Simulation summary

- MgHgSeTe (R3m), P substituting for Se, 1 in 7: LDA (remark: doubtful: it includes the strain energy of another functional's geometry) substitution energy 1.7 eV
- InGaP<sub>2</sub> (#8), As at the P position (site 2 of 6), 1 in 18: r²SCAN substitution energy 0.1 eV
- cubic BaSnO<sub>3</sub>, Sr at the Ba position, 1 in 7: PBEsol substitution energy 0.2 eV
- Na<sub>2</sub>LiGaAs<sub>2</sub> (#64), Sn at the As position (site 1 of 2), 1 in 8: BLYP+D3 (remark: doubtful: it includes the strain energy of another functional's geometry) substitution energy 1.9 eV
- NbMoPt<sub>4</sub>Si<sub>6</sub> (#6), Zn at the Pt position (site 3 of 4), 1 in 8: PET-OMat-S (machine-learned potential) substitution energy 1.7 eV
- Pb2SSe (R-3m), Cl substituting for Se, 1 in 7: PBE (remark: doubtful) substitution energy -0.7 eV
- Hf<sub>3</sub>ZrN<sub>4</sub> (#123), O at the N position (next to 2 Hf and 4 Zr), 1 in 16: r²SCAN substitution energy -1.2 eV
- WMoO<sub>2</sub>S<sub>2</sub> (#187), Al at the Mo position, under -1% of biaxial strain in the (0001) plane (on the ordered crystal's own axes), 1 in 4: PET-MAD-S 1.6 (machine-learned potential) (remark: doubtful: it includes the strain energy of another functional's geometry) substitution energy 0.8 eV
- PdTe<sub>2</sub> (#205), As at the Te position, 1 in 16: r2SCAN+rVV10 (remark: doubtful: it includes the strain energy of another functional's geometry) substitution energy 0.3 eV
- GaN (#36), Al at the Ga position, under +1.2% of biaxial strain in the (11-20) plane, 1 in 16: SevenNet-l3i5 (machine-learned potential) substitution energy -1.9 eV
- Cs<sub>4</sub>ZnCl<sub>6</sub> (#229), Br at the Cl position, 1 in 18: PBE+D3 (remark: doubtful: it includes the strain energy of another functional's geometry) substitution energy 0.1 eV
- Pd<sub>2</sub>Si (#225), Cu at the Pd position, 1 in 16: AM05 (remark: doubtful: it includes the strain energy of another functional's geometry) substitution energy 1.3 eV
- HfTaB2 (P4/mmm), Si substituting for B (next to 4 Hf and 2 Ta), 1 in 16: PET-MAD-S 1.6 (machine-learned potential) substitution energy 1.1 eV
- fluorite-type NiSi<sub>2</sub>, In at the Si position, 1 in 16: PBEsol (remark: doubtful: it includes the strain energy of another functional's geometry) substitution energy 1.1 eV
- ZrCuSiAs (#129), Ta at the Zr position, 1 in 8: PET-OMAD-S (machine-learned potential) substitution energy 1.4 eV
- Ba<sub>3</sub>CdF<sub>8</sub> (#6), K at the Ba position (site 1 of 3), 1 in 6: SevenNet-l3i5 (machine-learned potential) substitution energy 5.2 eV